Crystal  Space group  System  Method  Remark  A_iso(⁶⁹Ga) [MHz]  ⁶⁹Ga anisotropic hyperfine parameter b (A∥ = a + 2b) [MHz]
α-aluminium oxide  -  Ga_Al–Zn_Al complex, charge 0, spin 1/2, about C1 symmetry, nucleus: Ga with 6 O at 1.89 to 2.09 Å, part of the defect, 4.26 Å from the atom with the most spin  HSE06  HSE06, which gave the structure, may spread the hole too far; the isotropic part lacks core polarization  -10.2  0.24
IGZO  P2/m, monoclinic  N_O–N_O complex, Ga and Zn ordered in rows, charge -1, spin 1/2, on the O site with 2 Ga and 2 Zn at a mean 2.03 Å and the O site with 2 Ga and 2 Zn at a mean 2.03 Å, about C1 symmetry, nucleus: Ga with 2 N at 1.87 to 1.94 Å and 2 O at 1.90 to 1.98 Å, 1.94 Å from the atom with the most spin  r²SCAN on HSE06 geometries  the isotropic part lacks core polarization; in a test radical the isotropic part was over 25% off the all-electron value  -101  -1.93
gallium(III) arsenide  -  Be_Ga–O_As complex, charge -1, spin 1/2, about Cs symmetry, nucleus: Ga with 4 As at 2.44 to 2.46 Å, 4.06 Å from the atom with the most spin  r²SCAN on HSE06 geometries  this charge is never the stable one; the isotropic part lacks core polarization; in a test radical the isotropic part was over 25% off the all-electron value  123  6.80
β-Ga2O3  C2/m  Sn on Ga's site next to interstitial O, charge 0, spin 1/2, on the Ga site with 6 O at a mean 2.00 Å, about C1 symmetry, nucleus: Ga with 5 O at 1.86 to 2.01 Å, 2.01 Å from the atom with the most spin  r²SCAN on HSE06 geometries  this charge is never the stable one; the isotropic part lacks core polarization; in a test radical the isotropic part was over 25% off the all-electron value  -77.0  -1.66
gallium(III) nitride  -  As_N–F_i complex, charge 0, spin 1/2, about Cs symmetry, nucleus: Ga with 4 N at 1.97 to 2.01 Å and 1 F at 2.04 Å, 3.79 Å from the atom with the most spin, mean of 2 alike  PBEsol on HSE06 geometries  this charge is never the stable one; the isotropic part lacks core polarization  -10.0  0.48
ordered Hf0.5Zr0.5O2  Pc, monoclinic  Ga_Hf–W_Hf complex, polar orthorhombic phase, Hf and Zr in alternate (001) planes, charge -2, spin 3/2, about C1 symmetry, nucleus: Ga with 6 O at 1.93 to 2.19 Å, part of the defect, 3.52 Å from the atom with the most spin  PBEsol on HSE06 geometries  the isotropic part lacks core polarization  50.1  0.60
zinc-blende GaP  F-43m  Te on P's site next to a vacancy of Ga, charge -1, spin 1/2, about Cs symmetry, nucleus: Ga with 4 P at 2.35 to 2.38 Å, 2.35 Å from the atom with the most spin  HSE06  the isotropic part lacks core polarization  -48.0  -1.51